DFT results

Within PBE, AuBiLi₂ (No. 216) (P = 2.5 GPa) is found to have a calculated bandgap energy of 0.0 eV. F₂HfI₂ (No. 65) (ε_[100] = +1.6%, uniaxial) was studied in HSE06@PBE, where its calculated bandgap energy equals 2.8 eV.